Calculated properties

Task: estimate the r²SCAN + Boltzmann transport result for Si-terminated C49 TiSi₂(110) with a flat, clean surface (cut with its top layer 0.50 Å above the next (Ti) layer, primitive surface cell) (remark: this method missed its lab check on pure metals; a lower electronic state was found but not used).
Answer: degree of diffuse electron scattering, 1 - p (0 when purely specular) 0.902, surface-scattering contribution to the resistivity–thickness product per surface, thick-film limit, averaged over current directions 51.07 μΩ cm nm, thickness-normalised excess resistivity Δρ·d for one surface of a thick film, current in the [001] direction 25.67 μΩ cm nm, thickness-normalised excess resistivity Δρ·d for one surface of a thick film, current in the [11̄0] direction 76.39 μΩ cm nm, drift-momentum loss fraction 1 − p on electron scattering, as calculated before relaxation (specular = 0) 0.899 and (ρ_film − ρ0)·t/2 for a thick film with two identical, totally diffuse surfaces 56.64 μΩ cm nm

Task: estimate the PBEsol result for the 8-formula-unit CaTiO₃ perovskite supercell with 1 Mg substituted for Ti and 2 La for Ca (lowest arrangement found, stress-free, space group P1, pseudocubic axes a ≤ b ≤ c) (remark: not checked against measurements).
Answer: a-axis length 3.829 Å, b lattice parameter 3.842 Å, c-axis lattice constant 3.852 Å and formula-unit volume 56.67 Å³

Q: What does HSE06 give for CaInPd (Pnma) (r2SCAN structure, axes b < a < c)?
A: The ballistic-limit conductance per cross-sectional area, current crossing the (111) plane is 0.515 ×10¹⁵ S/m².

Q: What does LAK on r²SCAN geometries give for an O atom (bonded to 2 In and 2 Zn at 1.90 to 2.48 Å) in amorphous In-Ga-Zn-O (In:Ga:Zn = 4:2:3) (defect-free, quenched sample 6) (remark: such values missed their lab check; a learned potential made the glass)?
A: The ¹⁷O NMR quadrupolar coupling parameter C_Q is 2.09 MHz.

Q: What does r²SCAN+rVV10 give for the reaction [C2H3O2]* + HfCl4 → Cl* + [C2H3O2]HfCl3* at a full inhibitor layer of acetic acid (bound by AcOH + OH* → C2H3O2* + H2O; 6.7 per nm²), less one molecule per cell, on a-HfO₂ with an OH site density of 6.7 sites/nm² (1.19 nm² cell) (remark: an unconfirmed saddle; one patch of a glass that a learned potential made)?
A: The Bader partial charge on the reacting O atom in the transition-state structure is -1.31 e and the Bader partial charge on the reacting Cl atom in the transition-state structure is -0.66 e.

Q: What does PBEsol give for Ti-alloyed polar Pca2₁ ZrO₂ with Ti on 12.5% of cation sites (stress-free, one quasi-random Zr28Ti4O64 cell, uniform polarization reversal through the tetragonal structure) (remark: the same calculation in r2SCAN+rVV10 missed its lab check; real films switch at far lower fields)?
A: The Ec (intrinsic, max. path slope, forward) is 8.4 MV/cm and the intrinsic coercive field from max. dE/dP along the path, backward switching is 11.2 MV/cm.

Task: estimate the HSE06 on r²SCAN+rVV10 geometries result for Al-doped m-ZrO₂ (P21/c), 6.25 cat% Al, with 1.56% compensating O vacancies (clamped to the polar phase's (111) plane at +2% biaxial strain, in its own lowest orientation, one quasi-random Zr30Al2O63 cell) (remark: not checked against measurements; the polar phase is strongly distorted).
Answer: total energy difference with respect to the Pca2_1 ferroelectric film 10.1 meV per formula unit

Task: estimate the r²SCAN result for an O atom (bonded to 3 Ga; 2.60 Å from the defect) at an O vacancy holding one H (charge -1; as H on metal; the missing O was bonded to 3 Ga; nearest metals Ga at 1.5 Å, Ga at 1.7 Å, Ga at 2.1 Å, Ga at 3.2 Å and Ga at 3.4 Å) in amorphous Ga-Zn-O with Ga:Zn = 5:1 (remark: such values missed their lab check; a learned potential made the glass; metals trap two of the electrons, and in HSE06 such forms are almost never as stable as charge +1).
Answer: ¹⁷O NMR quadrupolar coupling parameter C_Q 5.69 MHz and quadrupolar asymmetry parameter ηQ 0.29

Q: What does PBE0-D3(BJ)//ωB97X-D3(BJ) give for the gas-phase dissociative ionization e⁻ + Bi(vinyl)2 → Bi(vinyl)⁺ + C2H3 + 2 e⁻ (remark: not checked against measurements)?
A: The thermochemical reaction threshold ΔE(0 K) is 9.66 eV.

Task: estimate the CCSD(T)//ωB97X-D3(BJ) result for the loss of H⁻ from SiHF₂Cl on gas-phase electron attachment to leave neutral SiF₂Cl (remark: not checked against measurements).
Answer: thermochemical reaction threshold ΔE(0 K) 3.45 eV

Q: What does r²SCAN+rVV10 give for a van der Waals stack of 5 WSe₂ monolayers in AbA-BcB-AbA-CaC-AcA registry (sites lettered from the bottom, anions in capitals) (remark: not checked against measurements)?
A: The E_CBM at wave vector 0.53 × ΓK w.r.t. the vacuum above the top surface is -3.789 eV, the fraction of the CBM state localized on layer 1 from the bottom is 3 %, the fraction of the CBM state localized on layer 2 from the bottom is 8 %, the fraction of the CBM state localized on layer 3 from the bottom is 24 %, the fraction of the CBM state localized on layer 4 from the bottom is 42 % and the fraction of the CBM state localized on layer 5 from the bottom is 23 %.

Task: estimate the optB88-vdW//rev-vdW-DF2 result for the elementary step MoO₂Br* + * → MoOBr* + O* on Mo₃Si(110) with Si termination (remark: this method puts whole depositions too far uphill).
Answer: reaction energy at infinite separation of the adsorbed species 0.14 eV

Q: What does harmonic transition-state theory on optB88-vdW//rev-vdW-DF2 give for cyclo[CH(O)CHCHCHCHCH]* + O* → cyclo[CCHCH(O)CHCHCH]* + OH* on Rh(211) (remark: the same calculation in rev-vdW-DF2 missed its lab check on barriers)?
A: The common logarithm of the rate constant of the back reaction in s⁻¹ per site, at 300 °C and unit coverages is 6.5.

Task: estimate the LAK on r²SCAN geometries result for an O atom (bonded to 1 Ga and 3 Zn at 1.86 to 2.10 Å) in amorphous Ga-Zn-O with Ga:Zn = 1:2 (defect-free, quenched sample 1) (remark: such values missed their lab check; a learned potential made the glass).
Answer: ¹⁷O NMR quadrupolar coupling parameter C_Q -1.75 MHz

Task: estimate the PBEsol + Boltzmann transport with electron-phonon scattering result for PtHg (P4/mmm) (remark: the same calculation in r2SCAN missed its lab check on Hall coefficients for a constant mean free path).
Answer: weak-field ordinary Hall coefficient at 295 K with the magnetic field along the a axis -0.570 ×10⁻¹⁰ m³/C, ordinary part of the weak-field Hall coefficient at 295 K for H//c (RH < 0 if electron-like) 0.839 ×10⁻¹⁰ m³/C, 295 K ordinary Hall coeff. (low field, avg. over directions, − for electrons, + for holes) -0.100 ×10⁻¹⁰ m³/C and 295 K Hall mobility calculated from directional means (phonon scattering only) 2.5 cm² V⁻¹ s⁻¹

Q: What does HSE06-D3(BJ) on r²SCAN+rVV10 geometries give for one Si atom on defective freestanding ML h-BN (single V_N) (the relaxed defect's two sides differ, and one is called the upper) (remark: r2SCAN+rVV10 missed the one such barrier measured; only between two bound sites, not for getting free; leaving the opening costs more; partly strain, at r2SCAN+rVV10's lattice constant)?
A: The barrier to pass through the sheet from where it lands (from above) is 2.66 eV and the barrier to pass through the sheet from where it lands (from below) is 2.66 eV.

Q: What does r²SCAN+rVV10 give for MoF6 adsorbed on bare RuO2(110) (coverage 0.85 per nm², intact) (remark: the slab's magnetism is unchecked; the slab's magnetism is probably much exaggerated; at best metastable, as a reacted form is lower in r2SCAN+rVV10)?
A: The sum of the net atomic Bader charges over the adsorbate is -0.69 e, the work function change upon adsorption is 0.81 eV and the adsorbate magnetic moment, Hirshfeld spin analysis, magnitude is 0.90 μB.

Task: estimate the rev-vdW-DF2 result for Mo(CH₃NCH₂)(ads) on the mixed Mo–Si termination of tetragonal MoSi₂(110).
Answer: longest intra-adsorbate C-N bond length 1.47 Å

Task: estimate the PBEsol result for In,Nb-codoped polar orthorhombic HfO₂ (Pca2₁) with 12.5% In and 12.5% Nb on the cation sites (stress-free, one quasi-random Hf24In4Nb4O64 cell, uniform polarization reversal with the polar and spacer layers swapping roles) (remark: the same calculation in r2SCAN+rVV10 missed its lab check; real films switch at far lower fields).
Answer: Ec (intrinsic, max. path slope, forward) 12.6 MV/cm and intrinsic coercive field from max. dE/dP along the path, backward switching 12.9 MV/cm

Task: estimate the PBEsol result for rutile-phase TiO₂ ((110) film strained 50% of the way to the lattice of WO2, space group Imma, the ideal rutile cell's axes a ≤ b, single domain at 0 K and fixed strain) (remark: the same calculation in r2SCAN+rVV10 missed its lab check; undoped rutile TiO2 comes out much too soft).
Answer: average static permittivity ⟨εs⟩ 120, out-of-plane ε(0) 111, static relative permittivity along the a axis 91.7, static permittivity εb 91.7 and static relative permittivity along the c axis 178

Task: estimate the rev-vdW-DF2 result for the reaction cyclo[CCCHCHCH]* → CCHCHCHC* on Mo(110) precovered with 10.7 O per nm² (1.12 nm² cell) (remark: this method missed its lab check on clean surfaces' barriers; the layer rearranges into a higher form than its reference, and a lower one may exist; the layer has a lower arrangement that the search missed; the barrier may be far too high, as the path may not begin at the reactant's lowest pose).
Answer: reverse activation barrier from the adsorbed product 1.41 eV

Task: estimate the LDA result for Ce-alloyed polar Pca2₁ Hf₀.₅Zr₀.₅O₂ with Ce on 6.25% of cation sites ((111) film at 0% biaxial strain, one quasi-random Hf15Zr15Ce2O64 cell) (remark: not checked against measurements).
Answer: cell length a 5.209 Å, unit-cell parameter b 5.031 Å and c-axis lattice parameter 5.047 Å

Q: What does r²SCAN ΔSCF on r²SCAN+rVV10 geometries give for a surface N atom (bonded to 2 H and Si, and to Hf of the adsorbate; 0.1 Å above the adsorbate-free surface's top heavy atom) beside reacted HfI4 (split into HfI3 (on N) and I (on Si)) on amorphous Si₃N₄ bearing 4.3 NH₂ groups and 4.3 NH groups per square nanometer (coverage 0.86 per nm²) (remark: its lab check passed, but had no case like this; one small patch, and a learned potential made the glass; the surface is metastable, as it has a lower form; other products may be lower)?
A: The N 1s XPS binding energy referred to the vacuum level of the surface before adsorption and calibrated to a single measured peak is 403.12 eV, the N 1s binding energy shift relative to the substrate peak is 2.10 eV, the N 1s CLS in the initial-state approximation, relative to the substrate peak is 1.65 eV and the final-state contribution to the N 1s core-level shift relative to the substrate peak is 0.45 eV.

Q: What does HSE06-D3(BJ)//r²SCAN+rVV10 give for MoO2Cl2 adsorbed on a full inhibitor layer of trichloro(propyl)silane (bound by Si(nPr)Cl3 + H* → SiC3H7Cl2* + HCl; 2.7 per nm²) on a-Al₂O₃ with an OH site density of 7.2 sites/nm² (1.11 nm² cell) (remark: not checked against measurements; one patch of a glass that a learned potential made; the slab has a lower form)?
A: The E_ads of the molecule (negative = bound) is -0.89 eV.

Q: What does ωB97M-V/C-PCM//B3LYP-D4 give for the aqueous silicon nitride etch step in which water breaks the Si-N bond of the model cluster Si(NHSiH₃)₂F-NHSiH₃ with the help of ethylene diamine (3 further explicit waters, etchant at 1 mol/L, a second alternative to the lowest path found, associative path) (remark: this method missed its lab check; ωB97M-V's Si-N barriers are far below those from measured etch rates)?
A: The effective activation Gibbs energy at 25 °C (maximum rise above the lowest preceding minimum, reactants included) is 49.6 kJ mol⁻¹.

Task: estimate the PBEsol result for rs-MgO (16-f.u. supercell, 2 Mg replaced with Be) (one quasi-random cell, (001) film clamped to the lattice of TiN, space group P1, pseudocubic axes a ≤ b, single domain at 0 K and fixed strain) (remark: not checked against measurements; r2SCAN+rVV10 misses the rise in permittivity seen in real (Be,Mg)O films).
Answer: out-of-plane dielectric constant between fields of ±1 MV/cm 9.83, induced out-of-plane polarisation at a field of 1 MV/cm, in the stiffer sense 0.78 μC cm⁻² and capacitive energy density at 1 MV/cm (E ⊥ film plane, stiffer bias direction) 0.39 J/cm³

Task: estimate the ωB97M-V//ωB97X-D3(BJ) result for gaseous MoCp(NH2) (name: amido(cyclopentadienyl)molybdenum).
Answer: contribution of molybdenum 4d atomic orbitals to the molecular orbital that loses an electron on vertical ionization 83 %, contribution of carbon 2p atomic orbitals to the molecular orbital that loses an electron on vertical ionization 16 % and rms radius of the orbital vacated by ionization without geometry relaxation 1.5 Å

Q: What does r²SCAN+rVV10 give for the reaction C2H5* → H* + C2H4(g) (β-hydride elimination; the group's β H atom goes to a surface Ge atom that is two bonds from its site) at the two atoms of one dimer (Ge-C2H5 and Ge-H) on Ge(001)-(2×1), bare except at the reaction site (2.56 nm² cell)?
A: The product-state bond length of the newly formed H–Ge bond is 1.55 Å.

Q: What does r²SCAN+rVV10 give for the reaction O-H* + Mo(NtBu)2(NMe2)2 → O-Mo(NtBu)2(NMe2)* + HNMe2 (Mo(NtBu)2(NMe2)2 = bis(tert-butylimido)bis(dimethylamido)molybdenum) on methylated amorphous SiO2 (a model of SiOCH), with 2.8 Si-CH3 and 1.4 OH per nm² (1.45 nm² cell) (remark: one patch of a glass that a learned potential made; the slab may have a lower form)?
A: The dTS(H–N) of the bond formed in the reaction is 1.27 Å, the dTS(Mo–O) of the bond formed in the reaction is 3.27 Å, the dTS(O–H) of the bond cleaved in the reaction is 1.21 Å, the dTS(Mo–N) of the bond cleaved in the reaction is 2.08 Å, the lower bound on the saddle-point imaginary frequency is 519 cm^-1 and the ΔE_ZPE of the transition state with respect to the isolated reactants is -0.01 eV.

Task: estimate the a collision-limit estimate on CCSD(T)//PBE0-D3(BJ) result for the gas-phase reaction RuCp(SiH3)(CO)2 → RuCp(CO)2 + SiH3 (remark: not checked against measurements).
Answer: upper-bound log10 k(p→∞) at 200 °C, with k in s⁻¹ -15.6, upper-bound log10 k(p→∞) at 300 °C, with k in s⁻¹ -9.6 and upper-bound log10 k(p→∞) at 400 °C, with k in s⁻¹ -5.4

Q: What does r²SCAN on r²SCAN+rVV10 geometries give for the reaction Si-O + H2 → Si-H + H-O of one molecule with one Si-O bond in a-SiOC (9 at.% C, H-free, Si₄₂C₁₀O₆₄ supercell) (at one 1.63 Å bond picked as typical, with the attacked Si bonded to 4 O, and the leaving O to 2 Si at an angle of 134° to the bond) (remark: not checked against measurements; the glass is a bond-switching model)?
A: The reactant complex energy with respect to the isolated molecule and the empty glass is 0.17 eV.

Q: What does r²SCAN give for Pca2₁ Hf₀.₅Zr₀.₅O₂ with 3.12% Ba on cation sites, compensated by vacancies on 1.56% of O sites ((001) film at -2% biaxial strain, one quasi-random Zr16Hf15BaO63 cell) (remark: not checked against measurements)?
A: The cell length a is 5.183 Å, the unit-cell parameter b is 4.953 Å and the c-axis lattice parameter is 5.173 Å.